Relaxed structures from a DFT study of an ordered alloy with S on 1 of 16 Ge sites in Ge (Fd-3m); neutral Ge15S cell of symmetry F-43m, in shear on (111) along [11-2]

They can include metastable forms, forms that only their symmetry keeps from distorting, and reference structures, such as a clean host or a free molecule. Many lattices were held, and may come from another functional.

The crystal with its guest (Ge15S), relaxed in r2SCAN with the lattice free:
{"group": "Imm2", "cell": {"a": 8.075, "b": 8.076, "c": 11.422}, "sites": [["Ge", "2a", 0, 0, 0.5051], ["Ge", "2b", 0, 0.5, 0.0054], ["Ge", "2b", 0, 0.5, 0.5045], ["Ge", "4c", 0.2441, 0.5, 0.6329], ["Ge", "4c", 0.2497, 0, 0.6298], ["Ge", "4d", 0, 0.2494, 0.3804], ["Ge", "4d", 0, 0.2563, 0.8766], ["Ge", "8e", 0.2493, 0.2504, 0.2549], ["S", "2a", 0, 0, 0.0046]]}

The crystal with its guest (Ge15S), relaxed in r2SCAN with its shear strain held at 1.4% and its other strains free:
{"group": "Cm", "cell": {"a": 13.926, "b": 8.085, "c": 8.127, "beta": 125.5}, "sites": [["Ge", "2a", 0.0006, 0, 0.5003], ["Ge", "2a", 0.3719, 0.5, 0.6146], ["Ge", "2a", 0.3727, 0.5, 0.1292], ["Ge", "2a", 0.3754, 0, 0.6252], ["Ge", "2a", 0.3754, 0, 0.1263], ["Ge", "2a", 0.4993, 0, 0.9993], ["Ge", "2a", 0.4999, 0, 0.4999], ["Ge", "4b", 0.1251, 0.2506, 0.6254], ["Ge", "4b", 0.1278, 0.2556, 0.1281], ["Ge", "4b", 0.2498, 0.2494, 0.5], ["Ge", "4b", 0.2499, 0.2495, 0.9996], ["S", "2a", 0.4996, 0.5, 0.9992]]}

The crystal with its guest (Ge15S), relaxed in r2SCAN with its shear strain held at 3.5% and its other strains free:
{"group": "Cm", "cell": {"a": 13.846, "b": 8.098, "c": 8.206, "beta": 125.93}, "sites": [["Ge", "2a", 0.001, 0, 0.5005], ["Ge", "2a", 0.3721, 0.5, 0.6126], ["Ge", "2a", 0.3737, 0.5, 0.1317], ["Ge", "2a", 0.3755, 0, 0.1265], ["Ge", "2a", 0.3757, 0, 0.6254], ["Ge", "2a", 0.4988, 0, 0.9987], ["Ge", "2a", 0.4997, 0, 0.4994], ["Ge", "4b", 0.1257, 0.2509, 0.6262], ["Ge", "4b", 0.1274, 0.255, 0.1282], ["Ge", "4b", 0.2496, 0.2494, 0.4994], ["Ge", "4b", 0.2497, 0.2496, 0.9995], ["S", "2a", 0.4987, 0.5, 0.9987]]}

The crystal with its guest (Ge15S), relaxed in r2SCAN with its shear strain held at 7% and its other strains free:
{"group": "Cm", "cell": {"a": 13.73, "b": 8.1, "c": 8.343, "beta": 126.75}, "sites": [["Ge", "2a", 0.0017, 0, 0.5002], ["Ge", "2a", 0.3732, 0.5, 0.61], ["Ge", "2a", 0.3753, 0.5, 0.1349], ["Ge", "2a", 0.3761, 0, 0.1278], ["Ge", "2a", 0.3765, 0, 0.626], ["Ge", "2a", 0.4972, 0, 0.9972], ["Ge", "2a", 0.4994, 0, 0.4989], ["Ge", "4b", 0.1269, 0.2541, 0.1285], ["Ge", "4b", 0.1271, 0.2514, 0.6276], ["Ge", "4b", 0.249, 0.2494, 0.9991], ["Ge", "4b", 0.2492, 0.2494, 0.4985], ["S", "2a", 0.4964, 0.5, 0.9976]]}

The crystal with its guest (Ge15S), relaxed in r2SCAN with its shear strain held at 10.5% and its other strains free:
{"group": "Cm", "cell": {"a": 13.641, "b": 8.096, "c": 8.485, "beta": 127.71}, "sites": [["Ge", "2a", 0.0025, 0, 0.5004], ["Ge", "2a", 0.3747, 0.5, 0.6087], ["Ge", "2a", 0.3765, 0.5, 0.1383], ["Ge", "2a", 0.3771, 0, 0.6259], ["Ge", "2a", 0.3771, 0, 0.1292], ["Ge", "2a", 0.4952, 0, 0.9948], ["Ge", "2a", 0.499, 0, 0.4986], ["Ge", "4b", 0.1265, 0.2531, 0.1284], ["Ge", "4b", 0.1288, 0.2518, 0.6292], ["Ge", "4b", 0.2482, 0.2489, 0.9986], ["Ge", "4b", 0.2486, 0.2495, 0.4975], ["S", "2a", 0.4937, 0.5, 0.9969]]}

The crystal with its guest (Ge15S), relaxed in r2SCAN with its shear strain held at 14% and its other strains free:
{"group": "Cm", "cell": {"a": 13.565, "b": 8.097, "c": 8.627, "beta": 128.74}, "sites": [["Ge", "2a", 0.0028, 0, 0.5], ["Ge", "2a", 0.3767, 0.5, 0.609], ["Ge", "2a", 0.3773, 0.5, 0.1403], ["Ge", "2a", 0.378, 0, 0.6265], ["Ge", "2a", 0.3782, 0, 0.1306], ["Ge", "2a", 0.4936, 0, 0.9933], ["Ge", "2a", 0.4984, 0, 0.4981], ["Ge", "4b", 0.1267, 0.2522, 0.1287], ["Ge", "4b", 0.1302, 0.2521, 0.6303], ["Ge", "4b", 0.2472, 0.2484, 0.9975], ["Ge", "4b", 0.2481, 0.2495, 0.4971], ["S", "2a", 0.4905, 0.5, 0.9952]]}

The crystal with its guest (Ge15S), relaxed in r2SCAN with its shear strain held at 17.5% and its other strains free:
{"group": "Cm", "cell": {"a": 13.493, "b": 8.098, "c": 8.765, "beta": 129.79}, "sites": [["Ge", "2a", 0.0027, 0, 0.4992], ["Ge", "2a", 0.3777, 0.5, 0.1414], ["Ge", "2a", 0.3788, 0, 0.1317], ["Ge", "2a", 0.379, 0.5, 0.6105], ["Ge", "2a", 0.3798, 0, 0.6274], ["Ge", "2a", 0.4914, 0, 0.9915], ["Ge", "2a", 0.4982, 0, 0.4973], ["Ge", "4b", 0.127, 0.2516, 0.1295], ["Ge", "4b", 0.1317, 0.252, 0.6312], ["Ge", "4b", 0.2456, 0.2479, 0.9958], ["Ge", "4b", 0.2481, 0.2493, 0.4973], ["S", "2a", 0.4875, 0.5, 0.9935]]}

The crystal with its guest (Ge15S), relaxed in r2SCAN with its shear strain held at 21% and its other strains free:
{"group": "Cm", "cell": {"a": 13.426, "b": 8.096, "c": 8.901, "beta": 130.88}, "sites": [["Ge", "2a", 0.0022, 0, 0.4978], ["Ge", "2a", 0.3774, 0.5, 0.1416], ["Ge", "2a", 0.3801, 0, 0.133], ["Ge", "2a", 0.3811, 0.5, 0.6117], ["Ge", "2a", 0.3819, 0, 0.6292], ["Ge", "2a", 0.4897, 0, 0.9899], ["Ge", "2a", 0.4978, 0, 0.4966], ["Ge", "4b", 0.1277, 0.2504, 0.1306], ["Ge", "4b", 0.1332, 0.2517, 0.6323], ["Ge", "4b", 0.2439, 0.2469, 0.9939], ["Ge", "4b", 0.2479, 0.249, 0.4975], ["S", "2a", 0.4842, 0.5, 0.9916]]}

The crystal with its guest (Ge15S), relaxed in r2SCAN with its shear strain held at 24.5% and its other strains free:
{"group": "Cm", "cell": {"a": 13.367, "b": 8.107, "c": 9.036, "beta": 131.97}, "sites": [["Ge", "2a", 0.0007, 0, 0.4955], ["Ge", "2a", 0.377, 0.5, 0.1407], ["Ge", "2a", 0.3817, 0, 0.1343], ["Ge", "2a", 0.3827, 0.5, 0.613], ["Ge", "2a", 0.3838, 0, 0.6313], ["Ge", "2a", 0.4886, 0, 0.9891], ["Ge", "2a", 0.497, 0, 0.4957], ["Ge", "4b", 0.129, 0.2494, 0.1322], ["Ge", "4b", 0.1343, 0.2512, 0.6329], ["Ge", "4b", 0.2423, 0.246, 0.9917], ["Ge", "4b", 0.2474, 0.2486, 0.4978], ["S", "2a", 0.4824, 0.5, 0.9911]]}

The crystal with its guest (Ge15S), relaxed in r2SCAN with its shear strain held at 26.25% and its other strains free:
{"group": "Cm", "cell": {"a": 13.328, "b": 8.113, "c": 9.102, "beta": 132.46}, "sites": [["Ge", "2a", 0.3753, 0.5, 0.1378], ["Ge", "2a", 0.3816, 0, 0.1342], ["Ge", "2a", 0.3849, 0, 0.6327], ["Ge", "2a", 0.3861, 0.5, 0.6155], ["Ge", "2a", 0.4879, 0, 0.9891], ["Ge", "2a", 0.4964, 0, 0.4947], ["Ge", "2a", 0.4996, 0.5, 0.4918], ["Ge", "4b", 0.1297, 0.2493, 0.1342], ["Ge", "4b", 0.1346, 0.2509, 0.632], ["Ge", "4b", 0.24, 0.2451, 0.989], ["Ge", "4b", 0.2487, 0.2497, 0.499], ["S", "2a", 0.4822, 0.5, 0.9962]]}

The crystal with its guest (Ge15S), relaxed in r2SCAN with its shear strain held at 31.5% and its other strains free:
{"group": "Cm", "cell": {"a": 13.233, "b": 8.104, "c": 9.305, "beta": 133.94}, "sites": [["Ge", "2a", 0.3583, 0.5, 0.1191], ["Ge", "2a", 0.3813, 0, 0.1323], ["Ge", "2a", 0.3913, 0, 0.6403], ["Ge", "2a", 0.4078, 0.5, 0.6337], ["Ge", "2a", 0.4888, 0, 0.9927], ["Ge", "2a", 0.493, 0.5, 0.4721], ["Ge", "2a", 0.4958, 0, 0.4908], ["Ge", "4b", 0.1321, 0.2452, 0.1436], ["Ge", "4b", 0.1359, 0.2482, 0.6259], ["Ge", "4b", 0.226, 0.2374, 0.9745], ["Ge", "4b", 0.2579, 0.2551, 0.5076], ["S", "2a", 0.4798, 0.5, 0.0161]]}

The crystal with its guest (Ge15S), relaxed in r2SCAN with its shear strain held at 29.75% and its other strains free:
{"group": "Cm", "cell": {"a": 13.267, "b": 8.114, "c": 9.238, "beta": 133.46}, "sites": [["Ge", "2a", 0.3649, 0.5, 0.1255], ["Ge", "2a", 0.3809, 0, 0.1327], ["Ge", "2a", 0.3895, 0, 0.638], ["Ge", "2a", 0.3988, 0.5, 0.6249], ["Ge", "2a", 0.4882, 0, 0.9915], ["Ge", "2a", 0.4956, 0.5, 0.4786], ["Ge", "2a", 0.496, 0, 0.4922], ["Ge", "4b", 0.1313, 0.2471, 0.1407], ["Ge", "4b", 0.1354, 0.2493, 0.6277], ["Ge", "4b", 0.2312, 0.2406, 0.9796], ["Ge", "4b", 0.2548, 0.2529, 0.5051], ["S", "2a", 0.4809, 0.5, 0.0105]]}

The crystal with its guest (Ge15S), relaxed in r2SCAN with its shear strain held at 28% and its other strains free:
{"group": "Cm", "cell": {"a": 13.296, "b": 8.118, "c": 9.17, "beta": 132.94}, "sites": [["Ge", "2a", 0.3717, 0.5, 0.1331], ["Ge", "2a", 0.3815, 0, 0.134], ["Ge", "2a", 0.3865, 0, 0.6344], ["Ge", "2a", 0.3908, 0.5, 0.6182], ["Ge", "2a", 0.4873, 0, 0.9893], ["Ge", "2a", 0.4963, 0, 0.4938], ["Ge", "2a", 0.4985, 0.5, 0.4867], ["Ge", "4b", 0.1301, 0.2487, 0.1366], ["Ge", "4b", 0.1353, 0.2504, 0.631], ["Ge", "4b", 0.2367, 0.2435, 0.9857], ["Ge", "4b", 0.2508, 0.2509, 0.5009], ["S", "2a", 0.4816, 0.5, 0.0022]]}

The crystal with its guest (Ge15S), relaxed in PBEsol with the lattice free:
{"group": "F-43m", "cell": {"a": 11.41}, "sites": [["Ge", "4b", 0, 0, 0.5], ["Ge", "16e", 0.1247, 0.1247, 0.3753], ["Ge", "16e", 0.1278, 0.1278, 0.8722], ["Ge", "24g", 0.0007, 0.25, 0.25], ["S", "4a", 0, 0, 0]]}

The crystal with its guest (Ge15S), relaxed in PBEsol with its shear strain held at 1.4% and its other strains free:
{"group": "Cm", "cell": {"a": 13.899, "b": 8.069, "c": 8.11, "beta": 125.52}, "sites": [["Ge", "2a", 0.0009, 0, 0.5006], ["Ge", "2a", 0.3723, 0.5, 0.6155], ["Ge", "2a", 0.3729, 0.5, 0.1291], ["Ge", "2a", 0.3754, 0, 0.1262], ["Ge", "2a", 0.3754, 0, 0.6251], ["Ge", "2a", 0.499, 0, 0.999], ["Ge", "2a", 0.4999, 0, 0.4998], ["Ge", "4b", 0.1252, 0.2507, 0.6254], ["Ge", "4b", 0.1275, 0.2552, 0.1279], ["Ge", "4b", 0.2498, 0.2493, 0.5002], ["Ge", "4b", 0.2499, 0.2494, 0.9994], ["S", "2a", 0.4994, 0.5, 0.9989]]}

The crystal with its guest (Ge15S), relaxed in PBEsol with its shear strain held at 3.5% and its other strains free:
{"group": "Cm", "cell": {"a": 13.822, "b": 8.084, "c": 8.191, "beta": 125.96}, "sites": [["Ge", "2a", 0.0012, 0, 0.5007], ["Ge", "2a", 0.3725, 0.5, 0.6138], ["Ge", "2a", 0.3739, 0.5, 0.1312], ["Ge", "2a", 0.3757, 0, 0.1269], ["Ge", "2a", 0.3758, 0, 0.6255], ["Ge", "2a", 0.4984, 0, 0.9984], ["Ge", "2a", 0.4997, 0, 0.4995], ["Ge", "4b", 0.1258, 0.2509, 0.6264], ["Ge", "4b", 0.1272, 0.2547, 0.1279], ["Ge", "4b", 0.2495, 0.2491, 0.4995], ["Ge", "4b", 0.2497, 0.2494, 0.9995], ["S", "2a", 0.4983, 0.5, 0.9973]]}

The crystal with its guest (Ge15S), relaxed in PBEsol with its shear strain held at 7% and its other strains free:
{"group": "Cm", "cell": {"a": 13.708, "b": 8.09, "c": 8.325, "beta": 126.86}, "sites": [["Ge", "2a", 0.0019, 0, 0.5011], ["Ge", "2a", 0.3738, 0.5, 0.6128], ["Ge", "2a", 0.3756, 0.5, 0.1348], ["Ge", "2a", 0.3763, 0, 0.128], ["Ge", "2a", 0.3764, 0, 0.6257], ["Ge", "2a", 0.4968, 0, 0.9966], ["Ge", "2a", 0.4993, 0, 0.4991], ["Ge", "4b", 0.1269, 0.2542, 0.1279], ["Ge", "4b", 0.1272, 0.2513, 0.6279], ["Ge", "4b", 0.249, 0.2491, 0.4987], ["Ge", "4b", 0.2492, 0.2494, 0.9991], ["S", "2a", 0.4955, 0.5, 0.9948]]}

The crystal with its guest (Ge15S), relaxed in PBEsol with its shear strain held at 10.5% and its other strains free:
{"group": "Cm", "cell": {"a": 13.61, "b": 8.094, "c": 8.461, "beta": 127.8}, "sites": [["Ge", "2a", 0.0025, 0, 0.5013], ["Ge", "2a", 0.3751, 0.5, 0.6118], ["Ge", "2a", 0.3767, 0.5, 0.1378], ["Ge", "2a", 0.3773, 0, 0.6263], ["Ge", "2a", 0.3774, 0, 0.1297], ["Ge", "2a", 0.4952, 0, 0.995], ["Ge", "2a", 0.4991, 0, 0.4988], ["Ge", "4b", 0.1265, 0.2532, 0.1277], ["Ge", "4b", 0.1288, 0.2516, 0.6295], ["Ge", "4b", 0.2483, 0.2489, 0.4976], ["Ge", "4b", 0.2485, 0.2489, 0.9986], ["S", "2a", 0.4926, 0.5, 0.9924]]}

The crystal with its guest (Ge15S), relaxed in PBEsol with its shear strain held at 14% and its other strains free:
{"group": "Cm", "cell": {"a": 13.538, "b": 8.091, "c": 8.604, "beta": 128.85}, "sites": [["Ge", "2a", 0.0028, 0, 0.5014], ["Ge", "2a", 0.3767, 0.5, 0.6118], ["Ge", "2a", 0.3776, 0.5, 0.1403], ["Ge", "2a", 0.3786, 0, 0.1313], ["Ge", "2a", 0.3786, 0, 0.6269], ["Ge", "2a", 0.4932, 0, 0.993], ["Ge", "2a", 0.4986, 0, 0.4983], ["Ge", "4b", 0.1267, 0.2523, 0.1278], ["Ge", "4b", 0.1305, 0.2518, 0.6309], ["Ge", "4b", 0.2474, 0.2485, 0.9976], ["Ge", "4b", 0.2476, 0.2487, 0.4969], ["S", "2a", 0.4895, 0.5, 0.9904]]}

The crystal with its guest (Ge15S), relaxed in PBEsol with its shear strain held at 17.5% and its other strains free:
{"group": "Cm", "cell": {"a": 13.469, "b": 8.094, "c": 8.743, "beta": 129.92}, "sites": [["Ge", "2a", 0.0025, 0, 0.501], ["Ge", "2a", 0.3781, 0.5, 0.6126], ["Ge", "2a", 0.3786, 0.5, 0.142], ["Ge", "2a", 0.3799, 0, 0.6278], ["Ge", "2a", 0.3799, 0, 0.1329], ["Ge", "2a", 0.4911, 0, 0.991], ["Ge", "2a", 0.498, 0, 0.4978], ["Ge", "4b", 0.1273, 0.2517, 0.1284], ["Ge", "4b", 0.1319, 0.2518, 0.6323], ["Ge", "4b", 0.2464, 0.248, 0.9964], ["Ge", "4b", 0.2467, 0.2484, 0.4964], ["S", "2a", 0.487, 0.5, 0.9881]]}

The crystal with its guest (Ge15S), relaxed in PBEsol with its shear strain held at 21% and its other strains free:
{"group": "Cm", "cell": {"a": 13.404, "b": 8.096, "c": 8.879, "beta": 131.01}, "sites": [["Ge", "2a", 0.0021, 0, 0.5007], ["Ge", "2a", 0.3795, 0.5, 0.1436], ["Ge", "2a", 0.3796, 0.5, 0.6137], ["Ge", "2a", 0.3815, 0, 0.1345], ["Ge", "2a", 0.3816, 0, 0.629], ["Ge", "2a", 0.489, 0, 0.9888], ["Ge", "2a", 0.4975, 0, 0.4971], ["Ge", "4b", 0.1279, 0.2506, 0.1289], ["Ge", "4b", 0.1336, 0.2516, 0.6339], ["Ge", "4b", 0.2453, 0.2475, 0.9951], ["Ge", "4b", 0.2458, 0.248, 0.4957], ["S", "2a", 0.484, 0.5, 0.9853]]}

The crystal with its guest (Ge15S), relaxed in PBEsol with its shear strain held at 24.5% and its other strains free:
{"group": "Cm", "cell": {"a": 13.33, "b": 8.102, "c": 9.005, "beta": 132.11}, "sites": [["Ge", "2a", 0.001, 0, 0.4994], ["Ge", "2a", 0.3803, 0.5, 0.1443], ["Ge", "2a", 0.3813, 0.5, 0.6159], ["Ge", "2a", 0.3833, 0, 0.1365], ["Ge", "2a", 0.3835, 0, 0.6308], ["Ge", "2a", 0.487, 0, 0.987], ["Ge", "2a", 0.4973, 0, 0.4969], ["Ge", "4b", 0.1285, 0.2496, 0.1293], ["Ge", "4b", 0.1354, 0.2509, 0.6355], ["Ge", "4b", 0.2439, 0.247, 0.9938], ["Ge", "4b", 0.2448, 0.2476, 0.4946], ["S", "2a", 0.4811, 0.5, 0.9826]]}

The crystal with its guest (Ge15S), relaxed in PBEsol with its shear strain held at 28% and its other strains free:
{"group": "Cm", "cell": {"a": 13.255, "b": 8.114, "c": 9.125, "beta": 133.23}, "sites": [["Ge", "2a", 0.3801, 0.5, 0.1419], ["Ge", "2a", 0.3845, 0, 0.1375], ["Ge", "2a", 0.3851, 0.5, 0.6216], ["Ge", "2a", 0.3856, 0, 0.6329], ["Ge", "2a", 0.4853, 0, 0.9856], ["Ge", "2a", 0.4971, 0.5, 0.4945], ["Ge", "2a", 0.4973, 0, 0.4966], ["Ge", "4b", 0.1299, 0.2494, 0.1313], ["Ge", "4b", 0.1362, 0.2492, 0.6354], ["Ge", "4b", 0.2416, 0.2462, 0.9912], ["Ge", "4b", 0.2449, 0.248, 0.495], ["S", "2a", 0.4797, 0.5, 0.9835]]}

The crystal with its guest (Ge15S), relaxed in PBEsol with its shear strain held at 31.5% and its other strains free:
{"group": "Cm", "cell": {"a": 13.132, "b": 8.018, "c": 9.252, "beta": 133.91}, "sites": [["Ge", "2a", 0.3336, 0.5, 0.0916], ["Ge", "2a", 0.3837, 0, 0.1323], ["Ge", "2a", 0.4017, 0, 0.6545], ["Ge", "2a", 0.4315, 0.5, 0.6663], ["Ge", "2a", 0.4765, 0.5, 0.4486], ["Ge", "2a", 0.4955, 0, 0.4887], ["Ge", "2a", 0.4987, 0, 0.0041], ["Ge", "4b", 0.1317, 0.2418, 0.6136], ["Ge", "4b", 0.1392, 0.2387, 0.1556], ["Ge", "4b", 0.2106, 0.2249, 0.9552], ["Ge", "4b", 0.2682, 0.2586, 0.5199], ["S", "2a", 0.4794, 0.5, 0.0252]]}

The crystal with its guest (Ge15S), relaxed in PBEsol with its shear strain held at 29.75% and its other strains free:
{"group": "Cm", "cell": {"a": 13.169, "b": 8.021, "c": 9.19, "beta": 133.37}, "sites": [["Ge", "2a", 0.3382, 0.5, 0.0965], ["Ge", "2a", 0.3809, 0, 0.1317], ["Ge", "2a", 0.3985, 0, 0.6498], ["Ge", "2a", 0.4297, 0.5, 0.6643], ["Ge", "2a", 0.4805, 0.5, 0.4522], ["Ge", "2a", 0.4944, 0, 0.0004], ["Ge", "2a", 0.4971, 0, 0.4907], ["Ge", "4b", 0.1325, 0.2426, 0.6148], ["Ge", "4b", 0.1364, 0.2416, 0.1526], ["Ge", "4b", 0.2131, 0.2279, 0.9586], ["Ge", "4b", 0.268, 0.2594, 0.5186], ["S", "2a", 0.481, 0.5, 0.0252]]}

The crystal with its guest (Ge15S), relaxed in PBEsol with its shear strain held at 28.88% and its other strains free:
{"group": "Cm", "cell": {"a": 13.192, "b": 8.029, "c": 9.163, "beta": 133.09}, "sites": [["Ge", "2a", 0.3419, 0.5, 0.1002], ["Ge", "2a", 0.3802, 0, 0.1309], ["Ge", "2a", 0.3965, 0, 0.6476], ["Ge", "2a", 0.4269, 0.5, 0.6628], ["Ge", "2a", 0.4816, 0.5, 0.4552], ["Ge", "2a", 0.4938, 0, 0.9993], ["Ge", "2a", 0.4968, 0, 0.4904], ["Ge", "4b", 0.1319, 0.2433, 0.6152], ["Ge", "4b", 0.1358, 0.2428, 0.1511], ["Ge", "4b", 0.2157, 0.2298, 0.9609], ["Ge", "4b", 0.2666, 0.2592, 0.5171], ["S", "2a", 0.4822, 0.5, 0.025]]}

The crystal with its guest (Ge15S), relaxed in PBEsol with its shear strain held at 28.44% and its other strains free:
{"group": "Cm", "cell": {"a": 13.197, "b": 8.034, "c": 9.141, "beta": 133.02}, "sites": [["Ge", "2a", 0.3435, 0.5, 0.1022], ["Ge", "2a", 0.3788, 0, 0.1293], ["Ge", "2a", 0.3969, 0, 0.647], ["Ge", "2a", 0.425, 0.5, 0.661], ["Ge", "2a", 0.4835, 0.5, 0.4576], ["Ge", "2a", 0.4934, 0, 0.9989], ["Ge", "2a", 0.4969, 0, 0.49], ["Ge", "4b", 0.1321, 0.2439, 0.6157], ["Ge", "4b", 0.1351, 0.2432, 0.1504], ["Ge", "4b", 0.2163, 0.2313, 0.962], ["Ge", "4b", 0.2667, 0.2585, 0.5173], ["S", "2a", 0.4816, 0.5, 0.0232]]}

The crystal with its guest (Ge15S), relaxed in PBEsol with its shear strain held at 26.25% and its other strains free:
{"group": "Cm", "cell": {"a": 13.285, "b": 8.103, "c": 9.063, "beta": 132.65}, "sites": [["Ge", "2a", 0.378, 0.5, 0.1402], ["Ge", "2a", 0.3831, 0, 0.1367], ["Ge", "2a", 0.3853, 0.5, 0.6196], ["Ge", "2a", 0.3855, 0, 0.633], ["Ge", "2a", 0.4861, 0, 0.9871], ["Ge", "2a", 0.4976, 0, 0.4968], ["Ge", "2a", 0.4993, 0.5, 0.4947], ["Ge", "4b", 0.1289, 0.2492, 0.1313], ["Ge", "4b", 0.1361, 0.25, 0.6347], ["Ge", "4b", 0.2411, 0.2459, 0.991], ["Ge", "4b", 0.2465, 0.2484, 0.4963], ["S", "2a", 0.4799, 0.5, 0.9853]]}

The crystal with its guest (Ge15S), relaxed in RPBE with the lattice free:
{"group": "F-43m", "cell": {"a": 11.707}, "sites": [["Ge", "4b", 0, 0, 0.5], ["Ge", "16e", 0.1247, 0.1247, 0.3753], ["Ge", "16e", 0.1278, 0.1278, 0.8722], ["Ge", "24g", 0.0008, 0.25, 0.25], ["S", "4a", 0, 0, 0]]}

The crystal with its guest (Ge15S), relaxed in RPBE with its shear strain held at 1.4% and its other strains free:
{"group": "Cm", "cell": {"a": 14.273, "b": 8.285, "c": 8.329, "beta": 125.5}, "sites": [["Ge", "2a", 0.0008, 0, 0.5006], ["Ge", "2a", 0.3722, 0.5, 0.6156], ["Ge", "2a", 0.3727, 0.5, 0.1289], ["Ge", "2a", 0.3755, 0, 0.1263], ["Ge", "2a", 0.3755, 0, 0.6251], ["Ge", "2a", 0.4989, 0, 0.9989], ["Ge", "2a", 0.4999, 0, 0.4998], ["Ge", "4b", 0.125, 0.2507, 0.6252], ["Ge", "4b", 0.1277, 0.2552, 0.128], ["Ge", "4b", 0.2498, 0.2491, 0.5004], ["Ge", "4b", 0.2499, 0.2491, 0.9991], ["S", "2a", 0.4997, 0.5, 0.9996]]}

The crystal with its guest (Ge15S), relaxed in RPBE with its shear strain held at 3.5% and its other strains free:
{"group": "Cm", "cell": {"a": 14.187, "b": 8.293, "c": 8.411, "beta": 125.88}, "sites": [["Ge", "2a", 0.0007, 0, 0.5], ["Ge", "2a", 0.3723, 0.5, 0.6142], ["Ge", "2a", 0.3735, 0.5, 0.1305], ["Ge", "2a", 0.3758, 0, 0.1268], ["Ge", "2a", 0.3759, 0, 0.6256], ["Ge", "2a", 0.4986, 0, 0.9984], ["Ge", "2a", 0.4997, 0, 0.4993], ["Ge", "4b", 0.1254, 0.2507, 0.6259], ["Ge", "4b", 0.1275, 0.2545, 0.1283], ["Ge", "4b", 0.2495, 0.249, 0.4998], ["Ge", "4b", 0.2497, 0.249, 0.9988], ["S", "2a", 0.4993, 0.5, 0.9994]]}

The crystal with its guest (Ge15S), relaxed in RPBE with its shear strain held at 7% and its other strains free:
{"group": "Cm", "cell": {"a": 14.059, "b": 8.309, "c": 8.547, "beta": 126.68}, "sites": [["Ge", "2a", 0.0004, 0, 0.4991], ["Ge", "2a", 0.3727, 0.5, 0.6119], ["Ge", "2a", 0.3748, 0.5, 0.1329], ["Ge", "2a", 0.3764, 0, 0.1276], ["Ge", "2a", 0.3765, 0, 0.6262], ["Ge", "2a", 0.498, 0, 0.9977], ["Ge", "2a", 0.4993, 0, 0.4988], ["Ge", "4b", 0.1262, 0.2508, 0.6267], ["Ge", "4b", 0.1273, 0.2535, 0.1288], ["Ge", "4b", 0.2492, 0.2489, 0.9984], ["Ge", "4b", 0.2492, 0.249, 0.4992], ["S", "2a", 0.4981, 0.5, 0.9996]]}

The crystal with its guest (Ge15S), relaxed in RPBE with its shear strain held at 10.5% and its other strains free:
{"group": "Cm", "cell": {"a": 13.962, "b": 8.321, "c": 8.693, "beta": 127.58}, "sites": [["Ge", "2a", 0.0001, 0, 0.4979], ["Ge", "2a", 0.3735, 0.5, 0.6099], ["Ge", "2a", 0.3759, 0.5, 0.1348], ["Ge", "2a", 0.3771, 0, 0.1285], ["Ge", "2a", 0.3774, 0, 0.6269], ["Ge", "2a", 0.4971, 0, 0.9967], ["Ge", "2a", 0.499, 0, 0.4983], ["Ge", "4b", 0.1271, 0.2507, 0.6275], ["Ge", "4b", 0.1275, 0.2525, 0.1296], ["Ge", "4b", 0.2485, 0.2485, 0.9976], ["Ge", "4b", 0.2488, 0.2488, 0.4988], ["S", "2a", 0.4962, 0.5, 0.9999]]}

The crystal with its guest (Ge15S), relaxed in RPBE with its shear strain held at 14% and its other strains free:
{"group": "Cm", "cell": {"a": 13.866, "b": 8.313, "c": 8.83, "beta": 128.57}, "sites": [["Ge", "2a", 0.3751, 0.5, 0.6094], ["Ge", "2a", 0.3766, 0.5, 0.136], ["Ge", "2a", 0.378, 0, 0.1296], ["Ge", "2a", 0.3785, 0, 0.6277], ["Ge", "2a", 0.4957, 0, 0.9955], ["Ge", "2a", 0.4985, 0, 0.4976], ["Ge", "2a", 0.4996, 0.5, 0.4963], ["Ge", "4b", 0.128, 0.2519, 0.1307], ["Ge", "4b", 0.1282, 0.2506, 0.6282], ["Ge", "4b", 0.2473, 0.2479, 0.9962], ["Ge", "4b", 0.2485, 0.2488, 0.4988], ["S", "2a", 0.4938, 0.5, 0.0002]]}

The crystal with its guest (Ge15S), relaxed in RPBE with its shear strain held at 17.5% and its other strains free:
{"group": "Cm", "cell": {"a": 13.808, "b": 8.317, "c": 8.981, "beta": 129.65}, "sites": [["Ge", "2a", 0.3767, 0.5, 0.137], ["Ge", "2a", 0.3769, 0.5, 0.6101], ["Ge", "2a", 0.3791, 0, 0.1308], ["Ge", "2a", 0.38, 0, 0.6289], ["Ge", "2a", 0.4942, 0, 0.9942], ["Ge", "2a", 0.4981, 0, 0.4971], ["Ge", "2a", 0.4989, 0.5, 0.495], ["Ge", "4b", 0.1287, 0.251, 0.1315], ["Ge", "4b", 0.1294, 0.2504, 0.629], ["Ge", "4b", 0.246, 0.2472, 0.9946], ["Ge", "4b", 0.2482, 0.2486, 0.4988], ["S", "2a", 0.4914, 0.5, 0.9991]]}

The crystal with its guest (Ge15S), relaxed in RPBE with its shear strain held at 21% and its other strains free:
{"group": "Cm", "cell": {"a": 13.744, "b": 8.32, "c": 9.123, "beta": 130.74}, "sites": [["Ge", "2a", 0.3766, 0.5, 0.137], ["Ge", "2a", 0.3785, 0.5, 0.6102], ["Ge", "2a", 0.3806, 0, 0.1324], ["Ge", "2a", 0.3818, 0, 0.6305], ["Ge", "2a", 0.4926, 0, 0.9929], ["Ge", "2a", 0.4973, 0, 0.4963], ["Ge", "2a", 0.4981, 0.5, 0.4932], ["Ge", "4b", 0.1296, 0.2501, 0.1329], ["Ge", "4b", 0.1306, 0.2502, 0.6298], ["Ge", "4b", 0.2445, 0.2463, 0.9928], ["Ge", "4b", 0.2479, 0.2483, 0.499], ["S", "2a", 0.4891, 0.5, 0.9984]]}
